PBEsol run on NiIrCo [#156], shear strain of +4.5% between the [0001] and [11-20] directions (remark: doubtful) finished: magnetic moment = 0.00 μB per atom
r2SCAN+rVV10 run on W3MoS4Se4 [#6], +0.75% axial strain in the [010] direction finished: calculated band gap = 0.82 eV